compound  symmetry  case  method  remark  result
Mn6Al2GaSi3  Immm  -  DFT (r2SCAN)  -  density of states within about 0.4 eV of the Fermi energy 0.435 states/eV per atom; spin polarization around the Fermi energy -29.91 %; frequency of the highest optical mode at Γ in the computed cell 368.4 cm-1; largest on-site spin moment 2.588 μB; ΔE_mix vs. I4/mmm Mn2AlSi and I4/mmm Mn2GaSi -0.977 meV/atom
wurtzite-derived Mg2PN3  -  +1% uniaxial strain along [001], other dimensions held  r2SCAN+D3(BJ)  -  softest optical mode frequency at q = 0 (negative if unstable) 239.7 cm-1; orientationally averaged electronic relative permittivity ε_r,∞ 3.965; long-wavelength index of refraction (isotropic average) 1.991
Al4NAs2Sb  I-4, #82  -  SevenNet-l3i5+D3(BJ) (machine-learned potential)  -  average volume per atom 20 Å3/atom
Ni2CuAl3  Cmmm  -  EAM (force field)  without LO-TO splitting  highest optical phonon frequency at Γ 312 cm-1
Mg6Hf2ZrIn3  C2/m, #12  -  DFT-PBEsol  -  softest optical mode frequency at q = 0 (negative if unstable) 75.47 cm-1
ZrZn5  Cmmm, #65  -  DFT-PBEsol  -  density of states within about 0.2 eV of the Fermi energy 0.362 states/eV per atom; Voigt–Reuss–Hill shear modulus 54.66 GPa; VRH Young's modulus 139.5 GPa; Poisson's ratio (Voigt–Reuss–Hill average) 0.276; speed of sound (longitudinal, polycrystalline) 4.838 km s⁻¹; polycrystalline shear wave velocity 2.691 km s⁻¹
HgP2  Pna2_1, #33  -  DFT (r2SCAN)  -  unit-cell edge length a 9.875 Å; b lattice parameter 5.444 Å; unit-cell edge length c 5.149 Å; calculated density 6.300 g cm⁻³; average nearest-neighbor distance 2.284 Å
Sn2SeS  Pm  -  r2SCAN+rVV10  -  calculated density 5.650 g cm⁻³; average nearest-neighbor distance 2.673 Å; average distance from S to its 3 nearest neighbors 2.664 Å; average distance from Se to its 3 nearest neighbors 2.793 Å
PbSi5C6  Pmm2, #25  -  hybrid DFT (HSE06)  -  calculated minimum direct band gap 1.547 eV
AgNbSe3  Cmcm, #63  -  DFT-PBEsol  -  density of states within about 0.2 eV of the Fermi energy 0.145 states/eV per atom; Voigt–Reuss–Hill shear modulus 31.48 GPa; VRH Young's modulus 83.55 GPa; Poisson's ratio (Voigt–Reuss–Hill average) 0.327; speed of sound (longitudinal, polycrystalline) 4.151 km s⁻¹; polycrystalline shear wave velocity 2.105 km s⁻¹
SrN3F  P2_1/m, #11  -  r2SCAN+D3(BJ)  without LO-TO splitting  highest optical phonon frequency at Γ 2189 cm-1
LaTa2Ru3  P4/mmm, #123  -  r2SCAN+SOC  -  average volume per atom 18 Å3/atom
Ti4Ru3Al  Pmmm  -  PET-OMat-S (machine-learned potential)  -  Voigt–Reuss–Hill shear modulus 76.98 GPa; VRH Young's modulus 201.5 GPa; Poisson's ratio (Voigt–Reuss–Hill average) 0.308; speed of sound (longitudinal, polycrystalline) 6.193 km s⁻¹; polycrystalline shear wave velocity 3.259 km s⁻¹; θ_D from the mean sound velocity 440.5 K
W2Nb  Cmcm, #63  +2.4% biaxial strain in the (100) plane  DFT (r2SCAN)  -  calculated VBM–CBM gap 0.0 eV
ordered In0.75Ga0.25Te0.5Se0.5  Cm, #8  -  rVV10  -  incompressibility 24 GPa
Hf2Rh6C  Fm-3m, #225  -  SCAN  doubtful: it includes the strain energy of another functional's geometry  E_f -0.8 eV atom⁻¹
VAu7  Fm-3m, #225  -  PET-OMat-S (machine-learned potential)  -  E_f 0.1 eV atom⁻¹
TaZr3Ga2  Fmm2, #42  -  DFT-PBEsol  -  bulk resistivity at room temperature 37 μΩ cm
TaWNb2P4  Fmm2, #42  -  MS0  -  density of states within about 0.2 eV of the Fermi energy 0.300 states/eV per atom
Cu3Al  P63/mmc  -  MS-B86bl  -  density of states within about 0.2 eV of the Fermi energy 0.300 states/eV per atom
AgPbInS3  Cm, #8  -  PET-OMat-S (machine-learned potential)  -  softest optical mode frequency at q = 0 (negative if unstable) 31.21 cm-1
Sr2YAgSe4  P2/m, #10  at 4 GPa  hybrid DFT (HSE06)  -  calculated minimum direct band gap 2.031 eV
LaAuMgSb2  P3m1  -  DFT (r2SCAN)  -  softest optical mode frequency at q = 0 (negative if unstable) 52.86 cm-1
Pd3CuSn2  P4/mmm, #123  -  DFT (r2SCAN)  -  average volume per atom 17 Å3/atom